DFT results

## orthorhombic ordered BaGe₁.₅Si₀.₅ (space group Fmmm)
DFT (r2SCAN) results
EFG V_zz (Si): 0.43 ×10²¹ V/m²
EFG asymmetry (Si): 0.42

## monoclinic Fr₂Np₂O₇ (space group C2/m)
DFT (r2SCAN) results
bulk modulus B_0: 51 GPa

## rhombohedral Cs₂NaRh₃F₁₂ (space group R-3m)
hybrid DFT (HSE06) results
calculated band gap E_g: 3.37 eV

## tetragonal BaCu₄S₄ (space group I4/m)
DFT (r2SCAN) results
remark: metallic, and in good metals electrons carry most of the heat
B/G ratio: 2.88
longitudinal sound velocity v_L: 4.72 km/s
v_t: 2.30 km/s
mean acoustic wave velocity: 2.58 km/s
Debye temperature: 289 K
minimal lattice thermal conductivity (k_min): 0.73 W/m·K

## Ba2SrPuO6 (space group P21/c)
DFT (r2SCAN) results
energy above the convex hull: 0.0 meV per atom
cohesive energy E_c: 5.69 eV per atom
crystallographic density D_x: 6.80 g cm⁻³
ΔE_f with SOC: -3.122 eV per atom
measured: Ba2SrPuO6 (phase not stated): formation enthalpy = -3023.3 kJ/mol (single crystal, 298.15 K)

## tetragonal Zr₄MnNi (space group I422)
DFT (r2SCAN) results
cell volume per atom: 19.2 A^3/atom

## triclinic C₁₄H₃₈N₈NiO₁₂ (space group P-1)
r²SCAN+rVV10 results
N 2p electron count per atom (filled states): 3.6
mean energy of the filled nitrogen 2p states measured from the valence band edge: -5.81 eV
H 1s electron count per atom (filled states): 0.5
mean energy of the filled hydrogen 1s states measured from the valence band edge: -6.68 eV
Ni 3d electron count per atom (filled states): 8.3
mean energy of the filled nickel 3d states measured from the valence band edge: -1.99 eV

## triclinic C₆H₆BIO₂ (space group P-1)
r²SCAN+rVV10 results
E_form: -0.41 eV per atom

## CdMoPoO6 (space group P-421m)
r²SCAN+rVV10 results
electron effective mass m*: 1.50 mₑ

## hexagonal Ti₆IrP₂ (space group P-62m)
DFT (r2SCAN) results
plasma frequency: 2.42 eV
Fermi velocity v_F (rms): 2.19 ×10⁵ m/s
bulk resistivity × electron mean free path: 20.5 ×10⁻¹⁶ Ω m²
minimum plasma frequency: 1.75 eV
largest principal value of ω_p: 3.38 eV
figure of merit ρλ along the optimal transport axis: 11.9 ×10⁻¹⁶ Ω m²

## monoclinic AgZnSn (space group C2/m)
DFT (r2SCAN) results
unscreened Drude plasma energy: 7.08 eV
minimum unscreened plasma energy over polarizations: 5.87 eV
position of the lowest plasmon resonance: 11.31 eV
plasmonic figure of merit −ε′/ε″ at 633 nm: 0.75
absorptance averaged over the solar spectrum in the opaque limit: 24 %
VLT (10 nm film): 15 %

## monoclinic Ni₈Pt₂Si (space group C2/m)
DFT (r2SCAN) results
orbital-resolved DOS at E_F for Ni 3d (eV⁻¹ per Ni atom): 1.03
orbital-resolved DOS at E_F for Pt 5d (eV⁻¹ per Pt atom): 0.65
orbital-resolved DOS at E_F for Si 3p (eV⁻¹ per Si atom): 0.21